Simulation summary

* α-cristobalite SiO₂(101) with 4.9 Q³ silanols/nm², C atom (in C10H18HfNO; bonded to H, 2 C and Hf; one of 5 alike) of the adsorbed product of the step O-Hf(C5H5)(NMe2)2* + iPrOH → O-Hf(C5H5)(NMe2)(OiPr)* + HNMe2 (earlier: HfCp(NMe2)3 binds at O-H and loses NMe2 as HNMe2), adsorption density 0.61 nm⁻²: HSE06 ΔSCF on r2SCAN+rVV10 geometries (remark: not checked against measurements; the product may have lower forms) BE(C 1s) − BE(C 1s of C bonded to H, 2 C and Hf in gaseous HfCp(NMe2)3) 0.29 eV
* zinc-blende SiGe (F-43m), B on Si's site next to interstitial F, an ordered alloy, charge -1, spin 1/2, about C3v symmetry: HSE06 (remark: this charge is never the stable one; probably depends on the cell's size) sum of B atomic spin populations 0.01 electrons, sum of F atomic spin populations 0.04 electrons, sum of Ge atomic spin populations 0.58 electrons, sum of Si atomic spin populations 0.37 electrons
* the gas-phase dissociative ionization e⁻ + Se(NMe2) → Se + NMe2⁺ (rearranged) + 2 e⁻: CCSD(T)//ωB97X-D3(BJ) (remark: not checked against measurements) Eth (thermochemical, 0 K) 8.18 eV
* protonolysis reaction TiI₄(g) + HBr(g) → TiBrI₃(g) + HI(g): PBE0-D3(BJ)//ωB97X-D3(BJ) (remark: the same calculation in ωB97M-V missed its lab check on activation energies) ΔH‡ (298 K, singlet path, vs. separated reactants) 36.4 kJ mol⁻¹
* the Σ5 (310)[001] symmetric tilt grain boundary in fcc Cu, pulled along its normal at 0 K with the lateral lattice held, 40-site bicrystal 3.6 Å across at its narrowest with boundaries 12 Å apart, 520 eV cutoff, strain counted from the clean bicrystal's length: r²SCAN (remark: not fully relaxed) largest interstitial hole radius at 24% strain, measured to the nearest atom centre 3.0 Å, largest lateral slip between neighbouring atoms at 24% strain 2.2 Å
* complex of hydrogen with silicon-site platinum close to where SiO₂ meets (001)-oriented Si, located in Si, interface 1 at a distance of 3.6 Å: HSE06 (remark: one site in one model) net magnetic moment (spin only) in charge state -2 1 μB, Hirshfeld spin on the main spin-bearing atom, Pt, q = -2 0.24 μB
* isolated Sb adatom at the B-type step (triangular microfacet) on Pt(111): RPBE energy change for attachment to the step from the lower terrace, relative to the terrace site -0.312 eV
* orthorhombic GeSe, point defect Liᵢ: r2SCAN+rVV10 (remark: this charge state isn't settled) lithium Bader net charge at a total defect charge of +1 0.87 e, lithium Bader net charge at a total defect charge of -1 0.87 e
* Rh(CH₂CHCHCH₂)* + O* -> Rh* + CH₂CHCH(CH₂)O* on rhodium(100): harmonic transition-state theory on rev-vdW-DF2 (remark: this method missed its lab check on barriers; an earlier saddle may be higher) log10 of the forward rate constant in site⁻¹ s⁻¹ at 200 °C and unit coverages -6.8, log10 of the forward rate constant in site⁻¹ s⁻¹ at 300 °C and unit coverages -3.5, log10 of the forward rate constant in site⁻¹ s⁻¹ at 400 °C and unit coverages -1.1, base-10 logarithm of the per-site reverse rate constant in s⁻¹ at 300 °C and unit coverages 4.0
* fivefold site of ScF₃(100), reaction Sc(acnac)2* + F* + Hacnac(g) → Sc(acnac)3* + HF(g) (acnac = 4-iminopent-2-en-2-olate) at a top Sc atom (originally bonded to 5 F), A = 1.62 nm² per surface cell: RPBE//r2SCAN+rVV10 (remark: not checked against measurements; a state may be metastable; crowded by its periodic images; includes a rearrangement of the surface) ligand-uptake reaction energy 2.02 eV
* clean MgO(100) slab, Cl atom (in Cl3Si; bonded to Si, and to Mg of the surface; Cl-Si 2.19 Å, Cl-surface Mg 2.67 Å; one of 2 alike) of the adsorbed product of the step Si2Cl6 → SiCl3* + SiCl3* (SiCl3 = trichlorosilyl), adsorption density 0.71 nm⁻²: r2SCAN+rVV10 (remark: the product may have lower forms) height relative to the topmost heavy atom of the surface before adsorption 2.7 Å
* free-standing (101) slab of polar orthorhombic (Pca21) HfO₂ with 8 cation layers, c-axis polarization, substitution of 2 Cl for one O on both sides of the slab (1 per side, cell area 36 Å²): r2SCAN on r2SCAN+rVV10 geometries (remark: not checked against measurements) polymorph energy of the bulk from which the slab was cut, measured from the monoclinic (P21/c) bulk 61.7 meV per cation
* amorphous InGaZnO_x (In/Ga/Zn molar ratio 3/2/1), Ga atom (bonded to 4 O; to 5 O without the defect; 3.30 Å from the defect) at interstitial H (charge -1; as a hydroxyl; nearest metals Ga at 2.3 Å, Ga at 2.5 Å, In at 2.6 Å, In at 3.1 Å and In at 3.2 Å): LAK on r2SCAN geometries (remark: such values missed their lab check; a learned potential made the glass; metals trap two of the electrons, and in HSE06 such forms are almost never as stable as charge +1; includes a lasting rearrangement of the glass) ⁷¹Ga quadrupolar coupling constant C_Q -17.7 MHz
* an O dangling bond (backed by one Si) near the interface of SiO2 on Si0.75Ge0.25(110) strained to Si, 5.7 Å into the amorphous SiO2 from interface 1, total charge 0, reaction: O-H → bare O + H on a nearby anion: r2SCAN + transition-state theory with a kT/h prefactor (remark: one path at one site in one model; not checked against measurements) log₁₀ of the forward reaction rate (s⁻¹) including zero-point energy at 125 °C -17.8, log₁₀ of the forward reaction rate (s⁻¹) including zero-point energy at 400 °C -5.0
* Mn at the coincidence interface of Ir(111) with Ti(0001), one solute atom per 1.02 nm², matched at 16:13 surface cells, rotated by 13.9°, Ti strained by 2.7% and 2.7%: PBEsol (remark: not checked against measurements; an idealized interface, with no sites tried inside the Ti; the interface's composition is only metastable; a lower structure may exist) ΔE_seg for the most stable segregation site, bulk Ir substitutional reference (negative = attractive) 0.02 eV
* RhSi (Pnma), W migration by the interstitial mechanism, axes b < a < c: PBEsol on r2SCAN geometries (remark: not checked against measurements) energy barrier for migration parallel to [010] 1.00 eV, migration energy in the (100) plane 1.44 eV, migration energy for three-dimensional diffusion 1.55 eV, formation energy of the highest transition state for W migration, referenced to bulk W 5.73 eV, true interstitial energy above the ground-state configuration on a host lattice site 0.69 eV, migration barrier for purely interstitial diffusion, without occupying a host lattice site 0.32 eV
* clean amorphous Al₂O₃ surface, etch step SF4(g) → F (on 1 Al) + SF3 (on 1 O) (SF4 breaking its S-F bond), 1.11 nm² slab model: r2SCAN+rVV10 (remark: one patch of a glass that a learned potential made; charges from the smooth valence density) total Bader charge of the gas-derived atoms in the adsorbed product state -0.32 e
* Al₂O₃/Si(001) interface with a nearby oxygen vacancy, 0.5 Å into the amorphous Al2O3 from interface 2, the lower (001) face of Si against Al2O3, at a site bonded to 1 Al + 1 Si, Fermi level at the VBM of Si, against O2 molecules: r²SCAN (remark: one site in one model; includes a wider rearrangement of the stack; not converged with the cell's size; a lower structure may be missing; not checked against measurements) formation energy (q = +2) 6.06 eV
* the reaction MoCl5(g) + 5/8 Si2H6(g) → Mo(s) + 5/4 SiCl4(g) + 15/8 H2(g): optB88-vdW//rev-vdW-DF2 (remark: this method missed its lab check, putting depositions too far uphill) reaction energy (electronic) -3.13 eV, ΔrG at 200 °C, pi = 1 bar for every gas -3.77 eV, ΔrG at 300 °C, pi = 1 bar for every gas -3.89 eV, ΔrG at 400 °C, pi = 1 bar for every gas -4.01 eV
* an O vacancy with added Cl near the interface of amorphous HfO2 on amorphous InGaZnO4, 5.7 Å into the amorphous HfO2 from interface 1: HSE06 (remark: one site in one model; the passivant doesn't stay bonded at the defect; its depth differs with its charge) net magnetic moment (spin only) in charge state +3 0.00 μB, d(Cl–O), shortest bond of the Cl atom, q = +3 1.668 Å, IAO atomic charge of Cl for the defect in charge state +3 0.31 e
* gas-phase dissociation Pt(CO)3(SMe2) → Pt(CO)3 + Me2S: PBE0-D3(BJ)//ωB97X-D3(BJ) (remark: not checked against measurements) bond dissociation energy at 0 K 0.55 eV
* hexagonal BN, (Mg_B + Si_B) complex, at the measured lattice, charge +1, spin 1/2, about C1 symmetry, nucleus: N with 3 B at 1.44 to 1.45 Å, 2.39 Å from the atom with the most spin: PBEsol on HSE06 geometries isotropic hyperfine parameter A_iso of ¹⁴N 7.24 MHz, ¹⁴N dipolar HFCC A_dip (A∥ = A_iso + 2A_dip) 2.55 MHz, ¹⁴N quadrupole coupling constant e²qQ/h 0.26 MHz, net spin within the atom's Voronoi cell 0.042 electrons
* amorphous In-Ga-Zn oxide (In:Ga:Zn = 1:1:2), Ga atom (bonded to 4 O at 1.80 to 1.89 Å) (the highest in coupling of 3 such), defect-free, quenched sample 8: LAK on r2SCAN geometries (remark: such values missed their lab check; a learned potential made the glass) ⁷¹Ga quadrupolar coupling constant C_Q 20.0 MHz
* a-InGaO (In:Ga = 1:2), O atom (neighbours Ga at 1.83 Å (which has 5 O), Ga at 1.90 Å (5 O), In at 2.23 Å (6 O)), defect-free quenched configuration #8, spectral broadening 1 eV, measured ZnO peak used as the energy calibration standard: r2SCAN with a full core hole (remark: not checked against measurements; a learned potential made the glass) O K-edge absorption cross section at the 1st of 3 peaks 0.85 Mb, O K-edge XAS peak cross-section (peak 2 of 3) 1.07 Mb, O K-edge XAS peak height (absolute cross section, 3rd of 3 peaks) 0.97 Mb
* monoclinic ZrO₂ (P2₁/c), point defect In_Zr, charge +1, spin 1, about C1 symmetry, nucleus: O with 3 Zr at 2.04 to 2.22 Å, 2.84 Å from the atom with the most spin: r2SCAN on HSE06 geometries (remark: a lower, rearranged state exists; in a test radical the isotropic part was over 25% off the all-electron value) ¹⁷O isotropic hyperfine coupling constant -4.00 MHz, ¹⁷O dipolar hyperfine coupling T (A∥ = a_iso + 2T) -3.99 MHz
* reaction Fe(CO)₃(PF₃)(g) → Fe(CO)₂(PF₃)(g) + CO(g): ωB97M-V//ωB97X-D3(BJ) (remark: not checked against measurements; the double hybrid and the other functionals disagree; a ground state's spin is unsure) bond dissociation energy at 0 K 1.37 eV
* gas-phase dissociative ionization e⁻ + Se(OH)(OtBu) → Se(OtBu) + OH⁺ + 2 e⁻: ωB97M-V//ωB97X-D3(BJ) (remark: not checked against measurements) Eth (thermochemical, 0 K) 15.81 eV
* a shorted capacitor of wurtzite Zn0.67Mg0.33O (0001) between Hf-ended HfN(111) electrodes, 8 cation planes thick, ordered alloy with zigzag chains of the rarer cation, rock-salt HfN strained to fit the film, single domain: r2SCAN+rVV10 (remark: not checked against measurements; an interface reacted; carriers spilled into the film in r2SCAN+rVV10, so barriers and fields reflect a pinned band edge, not the interface) normal component of the electric field within the film (negative if directed against the polarisation) -5.1 MV/cm
* gaseous B(OiPr)2, name: diisopropoxoboron: binary-encounter-Bethe (BEB) theory on G0W0 levels//ωB97X-D3(BJ) (remark: not checked against measurements) total ionisation cross section σ_ion for 50 eV electrons 20.8 Å², total ionisation cross section σ_ion for 70 eV electrons 22.4 Å², total ionisation cross section σ_ion for 100 eV electrons 22.0 Å², total ionisation cross section σ_ion for 200 eV electrons 17.7 Å², total ionisation cross section σ_ion for 500 eV electrons 10.5 Å², total ionisation cross section σ_ion for 1000 eV electrons 6.37 Å²
* sinoite (Si₂N₂O), (C_N + P_Si) complex, charge +1, spin 1/2, about C1 symmetry, nucleus: Si with 1 O at 1.69 Å and 3 N at 1.71 Å, 4.29 Å from the atom with the most spin: DD-PBE0 on HSE06 geometries net spin within the atom's Voronoi cell 0.002 electrons
* N replacing O near the interface of an amorphous Al₂O₃ layer on amorphous InGaZnO₄, 0.2 Å into the a-InGaZnO₄ from interface 1: HSE06 (remark: one site in one model; one charge is only metastable; includes a wider rearrangement of the stack; an unsure charge correction; its depth differs with its charge; this method missed its lab check) (+6/+5) charge transition level above the a-InGaZnO₄ VBM -1.01 eV
* zinc-blende CdTe (F-43m), Cr on Cd's site: r2SCAN+rVV10 with HSE06 band edges (remark: spin-orbit coupling matters here, and is left out; less sure for a partly filled d or f shell; this method missed its lab check) charge-state transition level (0/+) referenced to the VBM 0.39 eV, charge-state transition level (0/+) under the CBM 1.18 eV, charge-state transition level (−/0) referenced to the VBM 1.25 eV, charge-state transition level (−/0) under the CBM 0.32 eV; vs experiment: CdTe (F-43m): defect level above the valence band 1.3 eV (for Cr, single acceptor (0/-))